Computed values

DFT (r2SCAN) gives Ga2ZnRu4Fe (#123) (remark: metallic, and in good metals electrons carry most of the heat) a B/G ratio of 2.16, a longitudinal wave velocity of 5.93 km/s, a v_t of 3.17 km/s, an average speed of sound of 3.54 km/s, a θ_Debye of 446 K and a minimum lattice thermal conductivity of 1.2 W/m·K.
r2SCAN+U predicts that Mo2ScBa3O9 (#8) has an elastic tensor component C44 of 96.9 GPa, an elastic tensor component C55 of 98.4 GPa, an elastic tensor component C66 of 93.0 GPa, an elastic tensor component C15 of -2.4 GPa, an elastic tensor component C25 of 4.1 GPa and an elastic tensor component C35 of 5.0 GPa.
DFT (r2SCAN) predicts that Ba2Pd4GeAs3 (P-4m2) has an avg. Bader vol. (Ba) of 24.2 Å^3, an avg. Bader vol. (Pd) of 20.0 Å^3, an avg. Bader vol. (Ge) of 18.6 Å^3 and an avg. Bader vol. (As) of 21.2 Å^3.
DFT (r2SCAN) predicts that Ta2O3(SO3)2 (P21/c) has a bandgap pressure coefficient α_P of 63.9 meV/GPa, a calculated band gap volume deformation potential of -4.66 eV, a calculated direct band gap deformation potential ∂E_g,dir/∂ln V of -5.19 eV and a bulk modulus under hydrostatic loading of 72.9 GPa.
r2SCAN+U gives Ni3CaBa2F12 (#166) an average spin moment m_s per Ni site including the moments it induces of 2 μ_B.
r2SCAN+rVV10 gives LaKTeSe (#160) an E_f of -1.91 eV/atom.
r2SCAN + SOC predicts that Li3AcP2 (P-3m1) has a valence-band spin-splitting energy of 0.00 meV, a valence-band linear Rashba/Dresselhaus spin-splitting coefficient of 0.00 eV Å, a conduction-band spin splitting of 0.00 meV and a spin-splitting coefficient α_CB of 0.00 eV Å.
DFT (r2SCAN) predicts that SnInCa2 (#123) has a g(E_F) of 0.31 per eV per atom.
DFT (r2SCAN) gives ZnMnLa4 (#12) a mean atomic volume of 30.3 Å3/atom.
r2SCAN+U gives MgMn2B2O6 (#148) a mean atomic volume of 9.8 Å3/atom.
DFT (r2SCAN) predicts that Cd2Na2F7 (#65) has a mean atoms-in-molecules (AIM) charge on Na of 0.92 e, a mean atoms-in-molecules (AIM) charge on Cd of 1.57 e and a mean atoms-in-molecules (AIM) charge on F of -0.71 e.
hybrid DFT (HSE06) predicts that C8H15NO6 (#4) has a calculated minimum direct band gap of 6.40 eV and a calculated band gap including spin-orbit coupling of 6.37 eV.
DFT (r2SCAN) predicts that ScGdSi (#139) has a g(E_F) of 0.45 per eV per atom.
DFT (r2SCAN) predicts that Ba3Au4Zn2Al2 (P-3m1) has a wavelength of the reflectance dip of 480 nm and a reflectivity at the dip of 52 %.
r2SCAN+rVV10 shifted to the HSE06 gap gives Tb2PmTl3S6 (#12) a long-wavelength limit of the optical refractive index n_∞ of 2.59, a high-frequency dielectric constant of 6.72, an index of refraction n for 589 nm light of 2.78, a Δn (long-wavelength limit) of 0.059, a refractive-index anisotropy at 589 nm of 0.075 and a threshold energy for direct absorption of 1 per micrometer of 3.08 eV.
DFT (r2SCAN) predicts that Zn3Ag2 (#139) has an avg. Bader vol. (Ag) of 17.6 Å^3 and an avg. Bader vol. (Zn) of 13.7 Å^3.
DFT (r2SCAN) predicts that GaAu2Ca5 (#140) has a bulk modulus K of 38 GPa.
DFT (r2SCAN) predicts that ordered Mg0.4Zn0.6Se0.2S0.8 (#119) has a bulk modulus K of 68 GPa.
hybrid DFT (HSE06) predicts that C22H34CoN2O20Zn (#2) has a largest sphere-integrated Co moment magnitude of 2.62 μ_B.
hybrid DFT (HSE06) predicts that KBaInF6 (P-31c) has a calculated minimum direct band gap of 7.49 eV and a calculated band gap including spin-orbit coupling of 7.49 eV.
DFT (r2SCAN) predicts that CeP5 (#11) has a shear modulus G of 27.7 GPa, an elastic modulus of 67.3 GPa, a Poisson's ratio (μ) of 0.22, a crystal density of 3.86 g/cm³, a bulk modulus under hydrostatic loading of 22.7 GPa and a universal anisotropy of 5.8.
DFT (r2SCAN) predicts that LaPtAlSi2 (I4mm) has an E_f of -0.88 eV/atom.
DFT (r2SCAN) gives Ce2BiH3 (C2/m) an E_f of -0.80 eV/atom.
DFT (r2SCAN) predicts that SrAu2Si2 (I4/mmm) has a plasma frequency ω_p of 6.50 eV, an rms band velocity at the Fermi level of 8.96 ×10⁵ m/s, a resistivity–mean free path product (ρλ) of 10.9 ×10⁻¹⁶ Ω m², a lowest free-carrier plasma energy of 4.55 eV, a Drude plasma energy (maximum over directions) of 7.28 eV and a ρλ along the most favorable axis of 8.92 ×10⁻¹⁶ Ω m².
DFT (r2SCAN) predicts that GaRhTa (#194) (remark: metallic, and in good metals electrons carry most of the heat) has a B/G ratio of 3.83, a longitudinal wave velocity of 4.69 km/s, a v_t of 2.07 km/s, an average speed of sound of 2.33 km/s, a θ_Debye of 281 K and a minimum lattice thermal conductivity of 0.81 W/m·K.
DFT (r2SCAN) gives K2Be(SO4)2·2H2O (#14) an n-type DOS effective mass of 0.56 m0, a conduction band effective density of states N_c at room temperature of 1.1e+19 cm^-3, a splitting between the lowest and second-lowest conduction bands of 0.90 eV, a valence-band density-of-states effective mass of 32 m0, an effective density of states at the valence band edge at room temperature of 4.5e+21 cm^-3 and an energy separation ΔE to the next valence band of 0.00 eV.
r2SCAN+rVV10 shifted to the HSE06 gap gives C6H6Au2N4Sn (#15) a long-wavelength limit of the optical refractive index n_∞ of 1.87, a high-frequency dielectric constant of 3.49, an index of refraction n for 589 nm light of 1.98, a Δn (long-wavelength limit) of 0.177, a refractive-index anisotropy at 589 nm of 0.243 and a V_d of 6.1.
DFT (r2SCAN) predicts that Zn4Co2Y3 (#12) has an E_f of -0.23 eV/atom.
DFT (r2SCAN) gives C14 ScFe2 (P63/mmc) a Sc 3d orbital occupancy per atom of 2.0, an occupied Sc 3d band center relative to the Fermi level of -1.42 eV, a Fe 3d orbital occupancy per atom of 6.8 and an occupied Fe 3d band center relative to the Fermi level of -2.01 eV.
DFT (r2SCAN) gives Ga3MgCa (#119) a bulk modulus K of 56 GPa.
r2SCAN+rVV10 gives C8H11N3O6S (#2) a S-site V_zz of -1.67 ×10²¹ V/m², an EFG asymmetry parameter η at the S site of 0.72, a magnitude of the S quadrupole coupling constant of 2.80 MHz and a highest S NQR frequency of 1.51 MHz.
r2SCAN+rVV10 predicts that C9H5F3Hg (#19) has a calculated smallest same-k valence-to-conduction gap with SOC of 3.91 eV.